Simulation summary

zinc-blende InP in F-43m, Ca on In's site, charge -1, no free-carrier scattering, 1e20 defects/cm³ by PBEsol (partly with r2SCAN force constants) + T-matrix and Boltzmann transport (remark: the same calculation in r2SCAN missed its lab check on dopants that give free carriers; the defect's scattering is probably a little low) -> phononic thermal conductivity kph at 200 K 24.6 W/mK, phononic thermal conductivity kph at 400 K 14.1 W/mK, phononic thermal conductivity kph at 600 K 9.75 W/mK
interstitial H near the interface of SiO2 on the polar faces of 4H-SiC (model 3), 5.0 Å into the 4H-SiC from interface 1, the Si face, (0001), of 4H-SiC against SiO2, bonded to 1 C + 1 Si at charge +1, bonded to 4 Si at charge -1 by DFT-HSE06 (remark: one site in one model; its depth differs with its charge; this method missed its lab check; includes rebonding) -> ΔQ between the relaxed geometries of charge states +1 and -1 4.9 amu^½ Å
the gas-phase dissociative ionization e⁻ + Ni(OMe)2 → Ni(OMe) + OCH3⁺ (rearranged) + 2 e⁻ by r2SCAN-D4//ωB97X-D3(BJ) (remark: not checked against measurements) -> thermochemical threshold Eth(0 K) 11.23 eV
monoclinic ZrO2 in P21/c, S on O's site, on the O site with 3 Zr neighbours at a mean 2.09 Å, net spin 0 μB at charge +4 and 1 μB at charge +3 by DFT-HSE06 (remark: it has rearranged away from the named sites; one charge is never the lowest (negative U); one vibration describes it poorly; such values missed their lab check) -> Huang–Rhys factor for lattice relaxation after the charge-state change +3 → +4, evaluated in charge state +4 40, effective harmonic phonon energy of the q = +4 potential energy curve in the +4/+3 configuration coordinate diagram 68 meV, Huang–Rhys factor for lattice relaxation after the charge-state change +4 → +3, evaluated in charge state +3 63, effective harmonic phonon energy of the q = +3 potential energy curve in the +4/+3 configuration coordinate diagram 23 meV, emission FWHM at 0 K for electron capture in charge state +4 0.45 eV
ZrNiSb in Pnma, r²SCAN meta-GGA geometry, axes labelled c, a, b from longest to shortest by PBEsol + Boltzmann transport with a constant mean free path (remark: the same calculation in r2SCAN missed its lab check) -> ordinary RH at 295 K (H ∥ a, low-field limit, negative if electron-like) 5.45 ×10⁻¹⁰ m³/C, 295 K ordinary Hall coeff. (low field, B along b, − for electrons, + for holes) 3.55 ×10⁻¹⁰ m³/C, 295 K low-field ordinary Hall coefficient (B along c, electrons negative, holes positive) 2.13 ×10⁻¹⁰ m³/C, ordinary RH at 295 K (low-field limit, directional average, negative if electron-like) 3.71 ×10⁻¹⁰ m³/C
[Cu(H2O)6]²⁺ + C3H3NS ⇌ [Cu(C3H3NS)(H2O)5]²⁺ + H2O in water, ligand, in any protonation state: thiazole by r2SCAN-D4/SMD//B3LYP-D4 with 12 explicit outer waters (remark: the same calculation in ωB97M-V/SMD missed its lab check; the method's mean absolute error on like measurements is 1.9 log units) -> log₁₀ K_bind (25 °C) 3.5
amorphous SiO2 with 4.1 OH per nm², pyrrole adsorbed, 1.45 nm² cell, gas at 10 Pa by transition-state theory on HSE06-D3(BJ)//r2SCAN+rVV10 (remark: not checked against measurements; one patch of a glass that a learned potential made; the reference surface relaxed to a lower form; the slab has a lower form) -> log10 of the equilibrium site occupancy (fraction of sites) by the intact molecule at 250 °C, neglecting reactions -3.6
amorphous In-Ga oxide (In:Ga = 1:5), 16 non-hydroxyl O atoms (those within 4 Å of the defect) at interstitial H (charge -1; as a hydroxyl; nearest metals Ga at 2.5 Å, Ga at 2.5 Å, Ga at 2.7 Å, Ga at 3.0 Å and Ga at 3.1 Å) by DFT-r2SCAN (remark: not checked against measurements; a learned potential made the glass; metals trap two of the electrons, and in HSE06 such forms are almost never as stable as charge +1; includes a lasting rearrangement of the glass; without the cell's charged background, about 0.2 eV higher per unit of positive charge) -> mean O 1s binding energy shift in the initial-state approximation, relative to the same atoms without the defect -0.11 eV
gaseous GeH3F, name: fluorogermane by ωB97X-D3(BJ) -> ZPE correction 0.701 eV, lowest normal-mode frequency (harmonic) 639 cm⁻¹, highest harmonic vibrational frequency 2219 cm⁻¹
amorphous indium gallium zinc oxide with an atomic ratio of In:Ga:Zn = 2:1:2, O atom (bonded to 2 In and 1 Ga at 1.83 to 2.09 Å), undefected host, quenched structure no. 3 by r2SCAN with semicore states (remark: such values missed their lab check; a learned potential made the glass) -> ¹⁷O quadrupole coupling constant (C_Q) 5.45 MHz
rhodium aluminide in Pm-3m, freestanding 3.13-nm-thick (100)-oriented thin film, 21 atomic layers thick, Al-terminated top and bottom, current in the [011] direction at 300 K by DFT-r2SCAN (remark: not checked against measurements; magnetic here, unlike the bulk, perhaps spuriously) -> ballistic Landauer conductance per width 18.7 G₀/nm, area-specific ballistic conductance G_bal/A 0.463 ×10¹⁵ S/m², Sharvin conductance per unit area relative to the bulk value 1.13, σ/σ_bulk (same constant τ) 0.934, relative contribution of the higher-conductance spin channel to the ballistic conductance 50 %
cristobalite-like GeSe2 in I-42d, interstitial B by r2SCAN+rVV10 (remark: the guest may have taken a host atom's site) -> minimum B–Se interatomic distance in charge state +2 2.03 Å, minimum B–Se interatomic distance in charge state +1 2.03 Å
dissociation of adsorbed CNH2 to adsorbed CNH and H on Sc/Si-terminated ScSi(010) (unit cell with c < a < b) by RPBE//rev-vdW-DF2 (remark: the program warned about an electronic state) -> ETS − EIS, with the adsorbed reactant as initial state 0.87 eV
gas-phase reaction Ru(chd)(CO)2 + Si(NH2)(OSiH3)3 → RuH(NHSi(OSiH3)3)(chd)(CO)2, second reactant: a molecular model of an amino group on oxide; surface modeled: silicon oxynitride; chd: 1,3-cyclohexadiene by ωB97X-D3(BJ) (remark: a species has a lower, rearranged form; the path may end in a higher isomer of the product) -> hydrogen–nitrogen distance across the broken bond in the product 3.67 Å, Mayer bond order (MBO) of the cleaved H–N bond in the product 0.02, length of the newly formed Ru–H bond in the product 1.60 Å, Mayer bond order (MBO) of the newly formed Ru–H bond in the product 0.76, length of the newly formed Ru–N bond in the product 2.14 Å, Mayer bond order (MBO) of the newly formed Ru–N bond in the product 0.58
dissociative electron ionisation of an isolated CHFI2 molecule into CHFI⁺, atomic iodine and 2 outgoing electrons by B2GP-PLYP-D3(BJ)//ωB97X-D3(BJ) (remark: this method's mean absolute error is over its lab check's limit) -> thermochemical threshold Eth(0 K) 10.12 eV
an O vacancy in amorphous In-Ga-Zn oxide (In:Ga:Zn = 4:2:3), mean over sites, Fermi level at the conduction band minimum, against ½O2 by DFT-HSE06 (remark: a learned potential made the glass; not checked against measurements; some of its traps are shallow in r2SCAN, and may ionise in a larger cell) -> E^f (q = 0) 3.44 eV
O-doped wurtzite AlN with O on 12.5% of anion sites and charge-compensating vacancies on 4.17% of cation sites, no applied stress or strain, Al46N42O6 cell, mono-domain by DFT-PBEsol (remark: not checked against measurements) -> elastic stiffness constant C11 340 GPa, elastic stiffness constant C12 123 GPa, elastic stiffness constant C13 101 GPa, elastic stiffness constant C33 320 GPa, elastic stiffness constant C44 102 GPa
gaseous PdF3⁻, singlet, anion of: palladium trifluoride by ωB97X-D3(BJ) -> Hirshfeld atomic charge of Pd 0.57 e, minimum Hirshfeld charge on a single F atom -0.55 e, most positive stockholder (Hirshfeld) charge of any F atom -0.48 e
the reaction SiH4* → SiH3* + H* on Mo(321) by RPBE//rev-vdW-DF2 (remark: the path may rise further; it probably has a faster way to split; only an estimate, as no saddle converged; a reactant or product has no intact minimum) -> transition-state energy referenced to the vapor-phase reactant -1.59 eV
two-atom system of uncharged B and I in free space, lowest state found, impact parameter b = 0, vs. Ecm by scalar-relativistic Hartree-Fock (remark: not checked against measurements) -> r_min at 1 eV 1.658 Å, r_min at 3 eV 1.572 Å, r_min at 10 eV 1.400 Å, r_min at 30 eV 1.178 Å, r_min at 100 eV 0.880 Å, r_min at 300 eV 0.633 Å
B1 magnesium oxide, Sc incorporated on the Mg sublattice, charge state +1, free-carrier scattering neglected, defect concentration 1 × 10²⁰ cm⁻³ by HSE06 (partly with r2SCAN force constants) + T-matrix and Boltzmann transport (remark: the same calculation in r2SCAN missed its lab check on dopants that give free carriers; the defect's scattering is probably a little low) -> average defect scattering rate of 2 THz phonons from the force-constant difference alone 0.032 ns⁻¹, average defect scattering rate of 3 THz phonons from the force-constant difference alone 0.18 ns⁻¹, average defect scattering rate of 4 THz phonons from the force-constant difference alone 0.65 ns⁻¹, average defect scattering rate of 6 THz phonons from the force-constant difference alone 3.2 ns⁻¹, average defect scattering rate of 8 THz phonons from the force-constant difference alone 22 ns⁻¹, average defect scattering rate of 12 THz phonons from the force-constant difference alone 130 ns⁻¹
amorphous Al2O3 surface at a coverage of 7.2 OH per nm², C atom (in C2F3O2; bonded to 3 F and C) of reacted CF3COOH (split into C2F3O2 (on Al) and H (on O)), surface coverage 0.90 nm⁻² by HSE06 ΔSCF on r2SCAN+rVV10 geometries (remark: not checked against measurements; one small patch, and a learned potential made the glass; the surface is metastable, as it has a lower form; other products may be lower) -> ΔBE(C 1s) vs. C bonded to 3 F and C in CF3COOH(g) -1.35 eV
non-crystalline Si3N4 with 4.3 surface NH2 and 4.3 surface NH per square nanometer, TiCl4 adsorbed on a full inhibitor layer of acetic acid (bound by AcOH + NH2* → C2H3O2* + NH3; 4.3 per nm²), less one molecule per cell,, 1.16 nm² slab cell, gas phase at 10 Pa by transition-state theory on ωB97M-V//r2SCAN+rVV10 (remark: not checked against measurements; one patch of a glass that a learned potential made; the slab has a lower form; with estimated vibrations) -> log10 of the equilibrium site occupancy (fraction of sites) by the intact molecule at 250 °C, neglecting reactions 0.0
an antiparallel bilayer of HfS2 in AbC AcB stacking, under a vertical pressure of 8 GPa, sites lettered from the bottom, anions in capitals by DFT (LDA) (remark: not checked against measurements) -> interlayer gap Δz between the interfacial atomic planes 2.416 Å, ΔV (top vacuum − bottom vacuum) 25.5 mV, interlayer shear mode frequency in the rigid-layer approximation 28.1 cm⁻¹, interlayer breathing frequency ωLB in the rigid-layer model 67.9 cm⁻¹, site-averaged interlayer electrostatic potential difference φ_upper − φ_lower 6.4 mV
gas-phase reaction MgCpEt → MgCp + Et by a collision-limit estimate on ωB97M(2)//PBE0-D3(BJ) (remark: not checked against measurements) -> log₁₀ of the upper-bound high-pressure-limit rate coefficient in s⁻¹ at 200 °C -7.7, log₁₀ of the upper-bound high-pressure-limit rate coefficient in s⁻¹ at 300 °C -3.1, log₁₀ of the upper-bound high-pressure-limit rate coefficient in s⁻¹ at 400 °C 0.1
clean TiN (100) facet, reaction TiCl4 → TiCl3* + Cl* at a full inhibitor layer of acetylacetone (enol) (bound by Hacac → C5H7O2* + ½ H2; 3.4 per nm²), less one molecule per cell,, A = 1.78 nm² per cell by optB88-vdW//r2SCAN+rVV10 (remark: not checked against measurements) -> E(adsorbed products) − E(separated reactants) -3.11 eV
silicon-I, Ca interstitial defect, net magnetization 0 μB (q = +2), 1 μB (q = +1) by HISS (remark: such values missed their lab check) -> emission FWHM at 0 K for electron capture in charge state +2 0.05 eV, full width at half maximum of the emission band at 0 K for hole capture at charge +1 0.07 eV
Mg-doped InP (F-43m, 7.3×10²⁰ cm⁻³, 3.7% of In sites substituted), periodically repeated neutral impurity, at the pure host's r2SCAN+rVV10 lattice constants, SOC not included by LAK on r2SCAN geometries (remark: the same calculation in HSE06 missed its lab check) -> theoretical hole-induced band gap change in the pristine host (jellium model, equal carrier density) 0.011 eV, increase in the absorption threshold energy on adding the same number of holes to the undoped host in jellium 0.358 eV, hole effective mass from the plasma frequency (undoped host in jellium, same p) 0.558 m_0, unscreened plasmon energy of the undoped host at matched hole density in a homogeneous neutralizing background 1.34 eV
the aqueous equilibrium [VO2(H2O)4]⁺ + C2H5NO2 ⇌ [VO(C2H5NO2)(OH)2(H2O)2]⁺ + H2O, ligand, in any protonation state: glycinate by r2SCAN-D4/SMD//B3LYP-D4 with 12 explicit outer waters (remark: not checked against measurements, and ωB97M-V/SMD's mean absolute error on binding constants is 1.8 log units) -> log K at 25 °C 0.4
Cu(111) with an adatom, reaction Cu* + HCl(g) + PMe3(g) → CuCl(PMe3)(g) + 0.5 H2(g) at the added Cu atom (originally bonded to 3 Cu), 1.37 nm² cell by RPBE//r2SCAN+rVV10 (remark: not checked against measurements) -> energy of the overall reaction per atom removed -1.27 eV
eta-AuSn4 in Ccce, r2SCAN structure, axes c < a < b by r2SCAN+SOC -> average Fermi velocity 8.46 ×10⁵ m/s
reaction MoO(OH)* + H* → MoO* + H2O* on Si-terminated Mo3Si(110) by rev-vdW-DF2 (remark: this method missed its lab check; the saddle is only one stage's, and another may be higher; DFT didn't follow the whole path) -> activation barrier with respect to the separately adsorbed reactants 1.11 eV